DFT results

1. MgO (space group Fm-3m), Ga on Mg's site next to Ga on Mg's site, charge +1, spin 1/2, about C2v symmetry, nucleus: O with 1 Ga at 2.03 Å and 5 Mg at 2.12 to 2.20 Å, 3.67 Å from the atom with the most spin, mean of 2 alike: HSE06 (remark: this charge is never the stable one) ¹⁷O principal hyperfine coupling constant (smallest in magnitude) -9.26 MHz, oxygen-17 hyperfine interaction tensor eigenvalue with the middle absolute value -9.29 MHz, largest-magnitude principal value of the ¹⁷O hyperfine tensor -10.4 MHz, A_iso^core(¹⁷O) -0.11 MHz
2. monoclinic ZrO2 (space group P21/c), W on Zr's site, charge +1, spin 1/2, about C1 symmetry, nucleus: O with 1 W at 1.95 Å and 2 Zr at 2.13 to 2.24 Å, 1.95 Å from the atom with the most spin: HSE06 ¹⁷O principal hyperfine coupling constant (smallest in magnitude) 4.78 MHz, oxygen-17 hyperfine interaction tensor eigenvalue with the middle absolute value 6.42 MHz, largest-magnitude principal value of the ¹⁷O hyperfine tensor -10.1 MHz, A_iso^core(¹⁷O) 1.93 MHz
3. monoclinic HfO₂ (space group P2₁/c), N_{O}-In_{Hf} pair, charge -1, spin 1/2, on the O site with 3 Hf at a mean 2.08 Å, about C1 symmetry, nucleus: O with 4 Hf at 2.13 to 2.25 Å, 2.94 Å from the atom with the most spin: HSE06 (remark: this charge is never the stable one) ¹⁷O principal hyperfine coupling constant (smallest in magnitude) -3.38 MHz, oxygen-17 hyperfine interaction tensor eigenvalue with the middle absolute value -3.43 MHz, largest-magnitude principal value of the ¹⁷O hyperfine tensor -10.9 MHz, A_iso^core(¹⁷O) 1.78 MHz
4. alpha-Al₂O₃ (space group R3̄c), Zn_{Al}-C_{Al} pair, charge +2, spin 1, about C1 symmetry, nucleus: O with 4 Al at 1.86 to 2.03 Å, 2.54 Å from the atom with the most spin: HSE06 ¹⁷O principal hyperfine coupling constant (smallest in magnitude) 1.03 MHz, oxygen-17 hyperfine interaction tensor eigenvalue with the middle absolute value 1.05 MHz, largest-magnitude principal value of the ¹⁷O hyperfine tensor -20.3 MHz, A_iso^core(¹⁷O) 5.80 MHz
5. Hf1 O4 Zr1 (space group Pc), W_{Hf}, polar orthorhombic phase, Hf and Zr in alternate (001) planes, charge +1, spin 1/2, about C1 symmetry, nucleus: O with 1 W at 2.03 Å, 1 Hf at 2.09 Å and 1 Zr at 2.20 Å, 2.03 Å from the atom with the most spin: HSE06 ¹⁷O principal hyperfine coupling constant (smallest in magnitude) 4.07 MHz, oxygen-17 hyperfine interaction tensor eigenvalue with the middle absolute value -6.10 MHz, largest-magnitude principal value of the ¹⁷O hyperfine tensor 6.28 MHz, A_iso^core(¹⁷O) 0.82 MHz
6. HfSiO4 (space group I41/amd), Y on Hf's site next to interstitial H, charge -1, spin 1/2, about C1 symmetry, nucleus: O with 1 Si at 1.62 Å, 1 Hf at 2.14 Å and 1 Y at 2.25 Å, 1.99 Å from the atom with the most spin: HSE06 (remark: this charge is never the stable one) ¹⁷O principal hyperfine coupling constant (smallest in magnitude) -44.0 MHz, oxygen-17 hyperfine interaction tensor eigenvalue with the middle absolute value -44.4 MHz, largest-magnitude principal value of the ¹⁷O hyperfine tensor -81.2 MHz, A_iso^core(¹⁷O) 9.15 MHz
7. rutile TiO₂, Os_{Ti}, charge -1, spin 1/2, about C2h symmetry, nucleus: O with 2 Ti at 1.94 to 1.95 Å and 1 Os at 2.00 Å, 2.0 Å from the atom with the most spin, mean of 2 alike: HSE06 ¹⁷O principal hyperfine coupling constant (smallest in magnitude) 6.87 MHz, oxygen-17 hyperfine interaction tensor eigenvalue with the middle absolute value -8.13 MHz, largest-magnitude principal value of the ¹⁷O hyperfine tensor 8.33 MHz, A_iso^core(¹⁷O) 3.37 MHz